First-principles data

| Compound | Case | Functional | Remark | E − E_v of Ge for the vertical +1 → 0 transition [eV] | Energy gained by relaxing the defect in charge state 0 from the geometry of charge state +1 [eV] | E − E_v of Ge for the vertical 0 → +1 transition [eV] | Energy gained by relaxing the defect in charge state +1 from the geometry of charge state 0 [eV] | Total mass-weighted displacement, +1/0 [amu^½ Å] |
|---|---|---|---|---|---|---|---|---|
| near-interface Ge dangling bond with three Ge back-bonds at GeO2/Ge(111) | 1.0 Å into the Ge from interface 1 | HSE06 | one site in one model; one charge is only metastable; this method failed its lab check on Si and SiC | 0.06 | 0.28 | -0.51 | 0.28 | 4.2 |